Simulation summary

crystal, symmetry, system, method, remark, result
adsorbed SiHF2 on Ir(211), -, -, rev-vdW-DF2, -, "adsorbate net charge from Bader charge analysis 0.37 e; work-function difference between the surface with and without the adsorbate, one adsorbate per 1.09 nm² 0.26 eV; top harmonic vibrational frequency of the adsorbed species 2128 cm⁻¹"
Si, -, "vanadium interstitial, charge 0, spin 5/2, about Td symmetry, nucleus: Si with 4 Si at 2.36 Å, 6.09 Å from the atom with the most spin, mean of 24 alike", HSE06 hybrid DFT, the ground state is unsure; the isotropic part lacks core polarization, smallest-magnitude principal value of the ²⁹Si hyperfine tensor -1.89 MHz; median-magnitude eigenvalue of A(²⁹Si) -2.00 MHz; ²⁹Si HF tensor principal value Aii (largest in magnitude) -2.36 MHz
"column-ordered B-substituted AlN (16.7% of cations, whole columns along c) in the layered hexagonal structure with the buckling fixed at zero", -, "Al40B8N48 supercell, cell shape and volume relaxed to zero stress", r2SCAN+rVV10, not checked against measurements, energy above the wurtzite phase 390.9 meV per formula unit
O-covered Rh(111) (1.0 O atoms per nm² on the terrace), -, "etch step *Rh + *O → RhO(g) (the Rh is an adatom, and takes O from the terrace), 0.99 nm² surface cell", transition-state theory on RPBE//r2SCAN+rVV10, not checked against measurements; its electronic state is in doubt; r2SCAN+rVV10's magnetism here may be an artefact; the products lie above the transition state, log10 of the first-order rate constant k (s⁻¹) for crossing the barrier at 25 °C 7.0; log10 of the first-order rate constant k (s⁻¹) for crossing the barrier at 250 °C 9.5; log10 of the first-order rate constant k (s⁻¹) for crossing the barrier at 600 °C 10.9
Al2O3 with an amorphous structure, -, "one Kr atom, at the migration bottleneck of one glass model, centred 1.73 Å from the nearest atom before gas insertion, tightest contact 2.57 Å from guest Kr to host O", PBE0-D3(BJ) on r2SCAN+rVV10 geometries, "not checked against measurements; a learned potential made the glass; bonds of the glass change; the gas only turns or shifts at the saddle; one of the path's saddles is unconfirmed, so the barrier may be too low; a lower path may be missing", Ea for permeation (highest transition state on the easiest route through the glass vs. the free gas) 6.88 eV; energy barrier for diffusion along the easiest path through the glass (highest point minus lowest-energy site) 4.62 eV
Ag at the Σ19 symmetric tilt grain boundary of bcc Mo with boundary plane (116) and tilt axis [1-10], -, "on a Mo site at a distance of 0.9 Å from the grain boundary plane, 1 solute atom per 0.61 nm² of boundary", r2SCAN meta-GGA, this method missed its lab check, "ΔE_seg (bulk Mo substitutional reference, negative = exothermic segregation) -0.68 eV"
"RuCp2 adsorbed on hydroxylated bixbyite In2O3(111), with 3.4 bridging OH per nm²", -, "coverage 0.56 per nm², intact", HSE06-D3//r2SCAN+rVV10, not checked against measurements, E_ads (negative for stable adsorption) -1.02 eV
low quartz (SiO2), -, "Fe_Si, charge 0, spin 2, about C2 symmetry, nucleus: Fe with 4 O at 1.74 to 1.76 Å, part of the defect and with the most spin", PBEsol on HSE06 geometries, "transition-metal guests' couplings missed their lab check; the orbital term is left out, and may be large", isotropic hyperfine constant a of iron-57 -12.5 MHz; axial component T of the ⁵⁷Fe hyperfine tensor (A∥ = a_iso + 2T) 3.25 MHz
"lanthanum-doped Hf0.5Zr0.5O2 in the polar Pca2_1 phase, La on 6.25% of cation sites with compensating V_O on 1.56% of O sites", -, "ε_biax = -3%, (111) film, one Hf15Zr15La2O63 SQS, monodomain, axes: 1 long, 3 along P (P = 0 in fluorite)", DFT (PBEsol), not checked against measurements, second-order elastic constant C11 383 GPa; second-order elastic constant C22 375 GPa; second-order elastic constant C33 378 GPa; second-order elastic constant C23 136 GPa; second-order elastic constant C13 143 GPa; second-order elastic constant C12 167 GPa
"acetylacetone (enol) adsorbed on Ru(0001), with a full layer of H in fcc hollows", -, "undissociated, 0.99 molecules/nm²", rev-vdW-DF2, not checked against measurements, E_ads (negative for stable adsorption) -0.55 eV
"zinc blende ZnO doped with Ti on 2.08% of cation sites, charge-compensated by cation vacancies on 2.08% of cation sites", -, "stress-free, Zn46TiO48 SQS supercell, one configuration", HSE06 on r2SCAN+rVV10 geometries, not checked against measurements, "ΔEv relative to wurtzite (anion alignment) 0.06 eV; conduction band minimum relative to that of the wurtzite phase, anion-aligned -0.11 eV"
gaseous C7H5F3N (SMILES [NH]c1ccc(C(F)(F)F)cc1), -, -, ωB97M-V//ωB97X-D3(BJ), not checked against measurements, adiabatic electron affinity 2.22 eV
glassy Ga2O3, -, hydroxyl's H at interstitial H (charge 0; with one electron trapped on metals), LAK on r2SCAN geometries, not checked against measurements; a learned potential made the glass; such forms are almost never the stable ones; some sites may ionize in a larger cell, average isotropic ¹H HFCC for 4 sites -16 MHz; ¹H isotropic hyperfine coupling a_iso (lowest of 4 sites) -26 MHz; maximum isotropic ¹H hyperfine coupling constant over 4 sites -8 MHz; standard deviation (1σ) of the ¹H isotropic hyperfine coupling constant over 4 sites 7.00 MHz
otherwise clean Si(001)-2×1 with one Ga atom in the nearest like top site not bonded to the site, -, "reaction Cl* + H* → HCl(g) (recombinative desorption) at the two atoms of one dimer (Si-Cl and Si-H), 2.36 nm² surface cell", HSE06-D3(BJ)//r2SCAN+rVV10, r2SCAN+rVV10 missed its lab check on barriers; a lower path may exist; no saddle was found, ΔE‡ 2.88 eV
amorphous In-Ga-Zn oxide (In:Ga:Zn = 1:3:2), -, "H atom (neighbours Ga at 1.69 Å (which has 4 O), Zn at 1.85 Å (4 O), Zn at 1.87 Å (5 O); nearest O at 2.23 and 2.33 Å) at an O vacancy holding one H (charge -1; as H on metal; the missing O was bonded to 1 Ga and 3 Zn; nearest metals Ga at 1.6 Å, Zn at 1.6 Å, Ga at 2.0 Å, Ga at 3.2 Å and Ga at 3.3 Å)", HSE06 on r2SCAN geometries, "such values missed their lab check, which had only other elements; a learned potential made the glass; it may ionize in a larger cell; metals trap two of the electrons, and in HSE06 such forms are almost never as stable as charge +1", quadrupolar coupling C_Q(²H) -0.041 MHz; quadrupole asymmetry parameter η 0.52
amorphous oxide with a metal composition of In:Ga:Zn = 2:1:1, -, "Zn atom (bonded to 4 O at 1.88 to 2.01 Å), non-defective cell, melt-quench realization 4", r2SCAN meta-GGA, such values missed their lab check; a learned potential made the glass, ⁶⁷Zn NQCC (C_Q) -24.2 MHz; quadrupole asymmetry parameter η 0.54
"atomic N adsorbed on hydroxylated wurtzite ZnO(0001), with 5.6 bridging OH per nm²", -, 0.92/nm² coverage, r2SCAN+rVV10, the slab has an unscreened polarization field; a bond of the surface opens, "Q_Bader(adsorbate), net -0.45 e; vacuum level shift upon adsorption 0.75 eV; unsigned net spin moment of the adsorbate by Hirshfeld population analysis 0.69 μ_B"
reactant complex of the gas-phase ligand exchange Ir(MeCp)(chd) + AlH3 → IrH(chd) + AlH2(MeCp), -, "singlet; chd: 1,3-cyclohexadiene", PW6B95-D3(BJ)//ωB97X-D3(BJ), not checked against measurements, ΔH_298 with respect to the isolated reactants -63.8 kJ/mol
Cu2O(100) with 5.6×10¹⁴ cm⁻² bridging OH (copper native oxide model), -, "reaction HfCp2Cl2 → Hf(C5H5)2Cl* + Cl* (HfCp2Cl2 = dichlorobis(cyclopentadienyl)hafnium), supercell area 1.43 nm², p_gas = 10 Pa", transition-state theory on rev-vdW-DF2//r2SCAN+rVV10, "this method missed its lab check on sticking probabilities; the product can fall back, so it assumes a further step that takes 1 s; with estimated vibrations", "log10 of the net rate per site in s⁻¹ at 150 °C, for this reaction in the absence of competing ones -3.5; log10 of the net rate per site in s⁻¹ at 250 °C, for this reaction in the absence of competing ones -5.7; log10 of the net rate per site in s⁻¹ at 350 °C, for this reaction in the absence of competing ones -7.2; log10 of the net rate per site in s⁻¹ at 450 °C, for this reaction in the absence of competing ones -8.2"
the intermediate in the aqueous cleavage of the Si-F bond of Si(SiH3)3-F (a cluster model of silicon after a halogen's etch) by water (helped by HF), -, "3 further explicit waters, etchant at 1 mol/L, associative path; at this point: adduct", B3LYP-D4/C-PCM, -, Si(central)–F(leaving) bond length 1.750 Å; Si–O distance to the incoming group 2.345 Å; angle θ between the newly formed bond and the bond to the leaving group (LG) 179 degrees
amorphous oxide with a metal composition of In:Ga:Zn = 3:1:1, -, "O atom (bonded to 3 In and 1 Zn; 3.62 Å from the defect) at an O vacancy holding two H (charge +2; as one H on metal and a hydroxyl; the missing O was bonded to 2 In and 2 Zn; nearest metals In at 2.0 Å, Zn at 2.2 Å, In at 2.4 Å, Zn at 2.7 Å and Zn at 3.1 Å)", HSE06 on r2SCAN geometries, such values missed their lab check; a learned potential made the glass, nuclear quadrupole coupling constant C_Q of ¹⁷O -2.07 MHz
isolated Cl adatom on an unsupported GaSe monolayer, -, -, HSE06 hybrid DFT, such values missed their lab check, (0/+1) donor level above the valence band 1.35 eV; (0/+1) donor level below the conduction band 1.50 eV; position of the +1/0 defect transition level relative to E_vac -4.96 eV; (−1/0) acceptor level above the valence band 1.62 eV; (−1/0) acceptor level below the conduction band 1.22 eV; position of the 0/-1 defect transition level relative to E_vac -4.69 eV
CuAu-I GaAlAs2, -, "Er_Ga, ordered alloy, chemical potentials referenced to the elemental phases", HSE06 hybrid DFT, the guest's 4f shell is frozen; not checked against measurements, formation energy ΔEf with the Fermi level at the center of the bandgap -0.47 eV; most stable charge state with the Fermi level at midgap 0.00 e; ΔEf(q = 0) with the Fermi energy at the VBM -0.47 eV
electron-induced dipolar dissociation of gaseous InBr3(CO) into Br⁻ and InBr2(CO)⁺, -, -, CCSD(T)//ωB97X-D3(BJ), not checked against measurements, thermochemical threshold at 0 K 7.47 eV
"AlN in the flat-layer P6_3/mmc-type hexagonal structure (planarity imposed), 33.3% of cation sites occupied by In", -, "epitaxially strained to the (0001) plane of the wurtzite phase at +2% biaxial strain, single Al32In16N48 SQS", r2SCAN+rVV10, not checked against measurements, "energy difference from the wurtzite film, E − E_film(wurtzite) 394.0 meV per formula unit"
COH* dissociation into OH* and C* on the Ni/Si-terminated NiSi(111) surface, -, -, harmonic transition-state theory on RPBE//rev-vdW-DF2, -, "log10(k1/s⁻¹), forward step, T = 200 °C 7.7; log10(k1/s⁻¹), forward step, T = 300 °C 8.5; log10(k1/s⁻¹), forward step, T = 400 °C 9.1"
"Pca2_1 HfO2:(La,Si) with 6.25% La and 3.12% Si on the cation sublattice and 1.56% charge-compensating V_O on the O sublattice", -, "stress-free, Hf29La2SiO63 SQS supercell, one configuration", r2SCAN meta-GGA, not checked against measurements; a more distorted form of the stress-free polar phase is lower, a-axis lattice constant 5.287 Å; cell parameter b 5.073 Å; cell length c 5.101 Å
aqueous [VO(H3SiO4)(OH)(H2O)3]⁺, -, "distorted octahedral, singlet, ligand bound by 1 O, protonated at O ×3; ligand, in any protonation state: silicate", B3LYP-D4/C-PCM with no outer waters, -, internuclear distance between the most positively charged H and the O bonded to it 0.973 Å; zero-point energy 369.8 kJ/mol; coordination number of vanadium 6
gas-phase dissociation BMe3(NH3)⁺ → BMe3 + NH3⁺, -, -, ωB97M-V//ωB97X-D3(BJ), not checked against measurements, ΔE of dissociation at 0 K 2.19 eV
4H-SiC, P63mc, "Ar migration by the interstitial mechanism, path: the lowest for long-range travel within one plane, charge 0", r2SCAN meta-GGA, it may have changed its form; not checked against measurements, hopping barrier for (001) biaxial strain of +2% 2.055 eV
amorphous Ga-Zn mixed oxide with a molar Ga-to-Zn ratio of 1:1, -, "Zn atom (bonded to 4 O; 3.50 Å from the defect) at an O vacancy holding one H (charge +1; as H on metal; the missing O was bonded to 1 Ga and 3 Zn; nearest metals Zn at 1.7 Å, Zn at 1.8 Å, Zn at 2.6 Å, Ga at 3.2 Å and Ga at 3.2 Å)", LAK on r2SCAN geometries, such values missed their lab check; a learned potential made the glass; includes a lasting rearrangement of the glass, ⁶⁷Zn NQCC (C_Q) 20.8 MHz
gas-phase activation of CH4 by Rh(acac)(CO) to give the oxidative-addition product RhH(acac)(CH3)(CO), -, acac: acetylacetonate, transition-state theory with Eckart tunneling on r2SCAN-D4//ωB97X-D3(BJ), "the same calculation in ωB97M-V missed its lab check on rates; overstated, as the saddle lies below the reactants; may be far slower at low pressure", log10 of the high-pressure-limit rate constant (cm³ molecule⁻¹ s⁻¹) at 100 °C -9.3; log10 of the high-pressure-limit rate constant (cm³ molecule⁻¹ s⁻¹) at 200 °C -9.3; log10 of the high-pressure-limit rate constant (cm³ molecule⁻¹ s⁻¹) at 300 °C -9.6; log10 of the high-pressure-limit rate constant (cm³ molecule⁻¹ s⁻¹) at 400 °C -9.9